Calculations on WMoGeSi3 (P4/mmm, #123) with r2SCAN+rVV10 yield a density of states N(E) averaged over approximately EF ± 0.4 eV of 0.120 states/eV per atom.
With HSE06 hybrid DFT, we obtain for a neutral Nb antisite on the Al site (8-fold site) in NbCo2Al3 (P4/mmm, #123) (24-atom cell) a density of states N(E) averaged over approximately EF ± 0.4 eV of 0.395 states/eV per atom.
Calculations on Ca3Sn (P6_3/m, #176) with HSE06 hybrid DFT yield a density of states N(E) averaged over approximately EF ± 0.4 eV of 0.309 states/eV per atom.
With SOGGA11, we obtain for MgIn5Se8 (I-4m2, #119) a density of states N(E) averaged over approximately EF ± 0.4 eV of 0.248 states/eV per atom.